compound, space group, theory, remark, result, experiment
PtNiSi, F-43m, SevenNet-l3i5 (machine-learned potential), -, VRH shear modulus G 34.68 GPa; Hill-averaged Young's modulus 97.20 GPa; elastic constant C11 211.5 GPa; elastic constant C12 140.3 GPa; elastic constant C44 34.08 GPa, -
Ga4PAs2Sb, Pmm2, PBEsol, -, VRH shear modulus G 41.66 GPa; Hill-averaged Young's modulus 103.7 GPa; Γ-point frequency of the computational cell's topmost phonon branch 348.4 cm-1; Poisson's ratio (Hill) 0.244; empirical Vickers hardness estimate 6.291 GPa; longitudinal wave speed cL in a polycrystal 4.876 km/s, -
zinc blende AlAs, F-43m, r2SCAN+D3(BJ), -, VRH shear modulus G 45.49 GPa; Hill-averaged Young's modulus 114.5 GPa; elastic constant C11 119.8 GPa; elastic constant C12 58.50 GPa; elastic constant C44 59.31 GPa; Poisson's ratio (Hill) 0.258, "shear modulus = 44 GPa, Young's modulus = 116 GPa, C11 = 119.3 GPa (zinc blende, 300 K), C12 = 57 GPa, C44 = 57.2 GPa (zinc blende, 300 K), Poisson's ratio = 0.3 (zincblende)"
Y4SbAsS3, P-6m2, optB88-vdW, "doubtful: differences from other cells or methods may come from unequal k-meshes, smearings or other settings", VRH shear modulus G 33.08 GPa; Hill-averaged Young's modulus 84.90 GPa; elastic constant C11 111.2 GPa; elastic constant C12 54.39 GPa; elastic constant C13 36.23 GPa; elastic constant C33 112.2 GPa, -
BeSnAs2, R3m, MACE-MPA-0+D3(BJ) (machine-learned potential), -, VRH shear modulus G 30.63 GPa; Hill-averaged Young's modulus 80.27 GPa; elastic constant C11 121.4 GPa; elastic constant C12 51.39 GPa; elastic constant C13 38.27 GPa; elastic constant C33 136.0 GPa, -
Zn3CdS4, P-43m, PBE, -, VRH shear modulus G 28.08 GPa; Hill-averaged Young's modulus 73.69 GPa; formation energy referenced to the F-43m phases of ZnS and CdS 15.38 meV atom⁻¹; Poisson's ratio (Hill) 0.312; longitudinal wave speed cL in a polycrystal 4.946 km/s; shear sound speed (polycrystalline) 2.584 km/s, -
Fe2GeSi, P21, MACE-MPA-0 (machine-learned potential), -, VRH shear modulus G 103.5 GPa; Hill-averaged Young's modulus 254.0 GPa, -
Li4GeS4, Cmcm, SevenNet-0+D3(BJ) (machine-learned potential), -, VRH shear modulus G 13.12 GPa; Hill-averaged Young's modulus 35.39 GPa; Γ-point frequency of the computational cell's topmost phonon branch 415.0 cm-1; Poisson's ratio (Hill) 0.348; longitudinal wave speed cL in a polycrystal 4.888 km/s; shear sound speed (polycrystalline) 2.359 km/s, -
cubic InN, -, r2SCAN, -, VRH shear modulus G 54.79 GPa; Hill-averaged Young's modulus 145.4 GPa; elastic constant C11 178.4 GPa; elastic constant C12 120.5 GPa; elastic constant C44 83.77 GPa; Poisson's ratio (Hill) 0.327, -
MnVInB2, C2/m, SevenNet-0 (machine-learned potential), doubtful: it relaxed to a cell whose proportions differ from the given one's by over 8%, VRH shear modulus G 28.19 GPa; Hill-averaged Young's modulus 78.64 GPa; Γ-point frequency of the computational cell's topmost phonon branch 798.0 cm-1; formation energy referenced to the Cmmm phases of Mn2InB2 and V2InB2 0.468 meV atom⁻¹, -
In2AlPAs2, Cm, PET-MAD-S 1.6 (machine-learned potential), -, VRH shear modulus G 31.69 GPa; Hill-averaged Young's modulus 81.49 GPa, -
AgCu2Sn, P21/m, PET-OMAD-S (machine-learned potential), -, VRH shear modulus G 30.05 GPa; Hill-averaged Young's modulus 82.29 GPa; Poisson's ratio (Hill) 0.369; longitudinal wave speed cL in a polycrystal 3.887 km/s; shear sound speed (polycrystalline) 1.770 km/s; elastic-constant Debye temperature TD 239.2 K, -